DFT results

Within HSE06+D3(BJ), an S vacancy near the interface of amorphous HfO₂ on single-layer MoS₂ (1.5 Å into the monolayer MoS2 from interface 1, at a site bonded to 3 Mo) (remark: one site in one model; this method missed its lab check) is found to have an Et − EV (+1/0, ML MoS₂) of 0.19 eV, a (+1/0) defect level below EC of 1L MoS₂ of 1.93 eV, a (+1/0) charge transition level above the a-HfO₂ VBM of 1.01 eV and an EC − Et (+1/0, a-HfO₂) of 4.54 eV.